Q: What does r2SCAN give for Tl2Cu2US4 (space group No. 12)?
A: The formation energy per atom is -0.92 eV atom⁻¹.

Task: estimate the r2SCAN result for Hf3Zn (space group No. 221).
Answer: formation energy per atom -0.06 eV atom⁻¹

Task: estimate the r²SCAN+U+rVV10 result for CsBe2VCl8 (space group R-3).
Answer: formation energy per atom -1.70 eV atom⁻¹

Task: estimate the r²SCAN+rVV10 result for MnGe6Se8 (space group No. 148).
Answer: formation energy per atom -0.24 eV atom⁻¹

Q: What does r²SCAN+rVV10 give for C10H17NO (space group No. 2)?
A: The formation energy per atom is -0.13 eV atom⁻¹.

Q: What does r2SCAN give for Fe2As3Te (space group No. 6)?
A: The formation energy per atom is -0.07 eV atom⁻¹.

Task: estimate the r2SCAN result for Pr4O3Br4 (space group Pmm2).
Answer: formation energy per atom -2.85 eV atom⁻¹

Task: estimate the r2SCAN result for Ca2Ni6GeC (space group No. 166).
Answer: formation energy per atom -0.26 eV atom⁻¹

Q: What does r2SCAN give for BaNi6Ga12 (space group No. 166)?
A: The formation energy per atom is -0.35 eV atom⁻¹.

Task: estimate the r2SCAN result for TiCoSi (space group No. 62).
Answer: formation energy per atom -0.76 eV atom⁻¹

Task: estimate the r2SCAN result for Y2PtGe3 (space group No. 69).
Answer: formation energy per atom -0.96 eV atom⁻¹

Task: estimate the r2SCAN result for Y8RuZn2 (space group C2/m).
Answer: formation energy per atom -0.22 eV atom⁻¹

Q: What does r2SCAN give for Sc4FeAl (space group C2/c)?
A: The formation energy per atom is -0.13 eV atom⁻¹.

Q: What does r2SCAN give for Zn2Sn (space group No. 44)?
A: The formation energy per atom is 0.09 eV atom⁻¹.

Task: estimate the r2SCAN result for YAu4Al2 (space group No. 62).
Answer: formation energy per atom -0.62 eV atom⁻¹

Task: estimate the r2SCAN result for CaLaCo4B4 (space group No. 123).
Answer: formation energy per atom -0.39 eV atom⁻¹

Task: estimate the r²SCAN+U result for Sr2Cr3O8 (space group No. 2).
Answer: formation energy per atom -2.49 eV atom⁻¹

Q: What does r2SCAN give for Pu3PN3 (space group No. 148)?
A: The formation energy per atom is -1.40 eV atom⁻¹.

Q: What does r2SCAN give for Ag2Au4Zn9 (space group P-3m1)?
A: The formation energy per atom is -0.12 eV atom⁻¹.

Q: What does r²SCAN+rVV10 give for TiP2S6 (space group No. 43)?
A: The formation energy per atom is -0.69 eV atom⁻¹.

Task: estimate the r2SCAN result for Mg3RuPd2Sn3 (space group P-62m).
Answer: formation energy per atom -0.43 eV atom⁻¹

Q: What does r2SCAN give for Ca12Zn5In (space group No. 71)?
A: The formation energy per atom is -0.21 eV atom⁻¹.

Task: estimate the r²SCAN+rVV10 result for Tl2PuGeSe4 (space group No. 10).
Answer: formation energy per atom -0.82 eV atom⁻¹

Task: estimate the r²SCAN+rVV10 result for Na2UPu2Se6 (space group C2/m).
Answer: formation energy per atom -1.68 eV atom⁻¹

Task: estimate the r2SCAN result for Sc5Pd3 (space group No. 193).
Answer: formation energy per atom -0.69 eV atom⁻¹

Q: What does r2SCAN give for TaRhGa2 (space group No. 123)?
A: The formation energy per atom is -0.44 eV atom⁻¹.

Q: What does r2SCAN give for Mg3PdCu2In3 (space group No. 189)?
A: The formation energy per atom is -0.21 eV atom⁻¹.

Task: estimate the r2SCAN result for Li3CuSe2 (space group Ibam).
Answer: formation energy per atom -1.07 eV atom⁻¹

Task: estimate the r2SCAN result for CaRu2C2 (space group Fddd).
Answer: formation energy per atom -0.13 eV atom⁻¹

Q: What does r²SCAN+U give for CaMn(BO3)2 (space group No. 148)?
A: The formation energy per atom is -2.65 eV atom⁻¹.

Q: What does r²SCAN+U give for Rb4SrNp3O12 (space group No. 229)?
A: The formation energy per atom is -2.83 eV atom⁻¹.

Task: estimate the r2SCAN result for Hf4InGaN2 (space group No. 187).
Answer: formation energy per atom -1.18 eV atom⁻¹